Q: What does PBEsol ΔSCF on r2SCAN+rVV10 geometries give for a surface Hf atom (bonded to 6 O, and to N of the adsorbate; 1.1 Å below the adsorbate-free surface's top heavy atom) beside the adsorbed product of the step O-Hf(C5H5)(NMe2)2* + H2O → O-Hf(C5H5)(NMe2)(OH)* + HNMe2 (earlier: HfCp(NMe2)3 binds at O-H and loses NMe2 as HNMe2) on hydroxyl-covered monoclinic HfO2(001) with a bridging OH density of 7.6 × 10¹⁴ cm⁻² (surface coverage 0.95 nm⁻²) (remark: its lab check passed, but had no case like this; its calibration, in a metal, may not carry over; the product may have lower forms; less sure for a transition metal in a compound)?
A: The Hf 4f7/2 core ionization energy (relative to the vacuum level of the surface with no adsorbate, calibrated using one experimental peak) is 21.14 eV.